DFT results

The reaction O-HfCl3* + MeNH2 → O-HfCl2(NHMe)* + HCl (co-reactant's ligand exchange; following O-H* + HfCl4 → O-HfCl3* + HCl; the grafted Hf is bonded to one O and one OH of the surface) on α-cristobalite SiO2(101) with 4.9 single silanols per nm² (1.63 nm² cell) was studied in r2SCAN+rVV10 (remark: this method missed its lab check on barriers; a lower path may exist; the saddle may be that of another motion), where its surface reaction barrier from the adsorbed reactant, E_act equals 2.04 eV, its transition-state energy relative to the separated reactants equals 0.68 eV, its backward barrier from the adsorbed products equals 0.11 eV and its overall activation energy, largest rise from any state to a later one, with desorption included equals 2.25 eV.